{"compound": "H₂* → 2 H* on Cp-precovered Ru(0001) (1.3 Cp/nm²)", "system": "simulation cell of 1.59 nm² in the surface plane", "method": "rev-vdW-DF2", "remark": "this method missed its lab check on clean surfaces' barriers", "transition-state energy relative to the adsorbed reactant [eV]": 0.01, "transition-state energy relative to the separately adsorbed products [eV]": 0.75, "transition-state energy relative to the gas-phase reactant [eV]": -0.47}